Task: estimate the RPBE//rev-vdW-DF2 result for an adlayer of NH on Si-terminated C54-TiSi2(111) (1.36 nm² cell) (remark: not checked against measurements; lies above a mixture of thinner and denser layers in rev-vdW-DF2).
Answer: mean energy of formation per adsorbate from NH3(g) and H2(g) at 6.6 per nm² 0.04 eV

Task: estimate the DD-PBE0 on HSE06 geometries result for interstitial Ni in alpha-GaN (charge +2, spin 1, about C3v symmetry, nucleus: Ga with 4 N at 1.93 to 2.01 Å, 3.93 Å from the atom with the most spin, mean of 3 alike).
Answer: ⁶⁹Ga quadrupole coupling constant 16.8 MHz and Voronoi spin population of the atom 0.006 electrons

Q: What does optB88-vdW//rev-vdW-DF2 give for CH3CHCH3 on N/Ti-terminated TiN(100) (remark: the same calculation in rev-vdW-DF2 missed its lab check)?
A: The E_form using CH4 gas and H2 gas as references is 1.67 eV.

Task: estimate the ωB97M-V//ωB97X-D3(BJ) result for gaseous VO(NH2) (name: amidooxovanadium) (remark: spin-contaminated).
Answer: V 3d weight in the hole orbital created by vertical ionization 74 %, N 2p weight in the hole orbital created by vertical ionization 19 % and r_rms of the orbital vacated on vertical ionisation 1.3 Å

Q: What does HSE06 band edges on the r2SCAN+rVV10 line-up give for a ferroelectric Pca2_1 Hf0.5Zr0.5O2(111) film sandwiched between Ru(0001) electrodes under short-circuit conditions (6 cation planes thick, ordered alloy, hcp Ru strained to fit the film, abrupt single-domain model, polarization counted from cubic fluorite, with 1 O removed for each outermost cation at its top interface, polarized away from the top interface) (remark: this method missed its lab check)?
A: The electron Schottky barrier height with polarization pointing away from the interface is 1.98 eV, the electron barrier height for polarization directed toward the interface is 2.40 eV, the Φ_p (P pointing away from the interface) is 3.76 eV and the hole barrier height for polarization directed toward the interface is 3.34 eV.

Q: What does r2SCAN ΔSCF on HSE06 geometries give for the mean line of the regular O atoms inside the amorphous Al2O3 in a stack of Al2O3 layer on the (001) surface of germanium (remark: one small model of the interface)?
A: The O 1s peak position in binding energy (zero at the Ge VBM, one-point experimental calibration) is 530.97 eV.

Task: estimate the RPBE on rescaled PBEsol geometries result for the (557) surface of Ir (space group Fm-3m) (unreconstructed, vicinal to (111)) (remark: not checked against measurements).
Answer: surface energy γ 2.29 J m⁻²

Task: estimate the r2SCAN-D4/SMD//B3LYP-D4 result for cleavage of the Ge–O bond by the oxygen atom of NH2OH in a Ge(OH)3-OGe(OH)3 cluster representing GeO2 in water (plus 3 explicit H2O, etchant conc. 1 M, proceeding associatively on a path other than the lowest found) (remark: this method missed its lab check).
Answer: Gibbs free energy of activation ΔG‡ at 25 °C for the greatest climb from the reactants or any previously reached minimum 47.7 kJ/mol